At the a mean-field microkinetic model on optB88-vdW//rev-vdW-DF2 (worse than guessing on published processes) level, the thermal ALD cycle Ni(CO)4 → purge → SiH3CH3 → purge for NiSi2 on the Si-terminated (111) surface of NiSi2 (doses: 10 Pa for 2 s then 100 Pa for 10 s, with 5 s purges) (remark: this model missed its lab check; growth from the precursor alone may be false; the model has no sink for the precursor's carbon, so any that stays limits growth; saturation is unsure, as dense layers rebuild the surface; no growth of NiSi2, with solid C favoured; that may be false, as this functional puts deposition too far uphill; not yet steady) shows a net per-cycle Ni growth at 200 °C of 0.00 atoms/nm², a net per-cycle Si growth at 200 °C of 0.015 atoms/nm², a net per-cycle Ni growth at 300 °C of 0.00 atoms/nm² and a net per-cycle Si growth at 300 °C of 0.00 atoms/nm².